compound, space group, case, theory, remark, surface formation energy [J m⁻²]
tetragonal PtAuCuIn (1 0 0), I-4m2, 6.0 Å film, DFT-r2SCAN, -, 1.3
tetragonal sodium tetrathiotantalate (Na3TaS4), I-42m, "(1 0 0) surface, 9.2 Å film", SevenNet-0 (machine-learned potential), -, 0.4
trigonal TiNb2Ru3 (10-10), P-3m1, 7.6 Å film, SevenNet-0 (machine-learned potential), -, 1.7
Pd2NiAu, R-3m, "(10-10) surface, 6.4 Å film", DFT (LDA), doubtful: it includes the strain energy of another functional's geometry, 2.0